Q: What does spin-polarised G0W0 from HSE06 give for Cs₂MnF₄ (#139) (start: HSE06)?
A: The energy of the lowest unoccupied d state relative to the CBM (G0W0 on HSE06) is 1.88 eV.

Q: What does spin-polarised G0W0 from HSE06 give for Fe2GeO4 (Fd-3m) (start: HSE06)?
A: The energy of the lowest unoccupied d state relative to the CBM (G0W0 on HSE06) is 1.33 eV.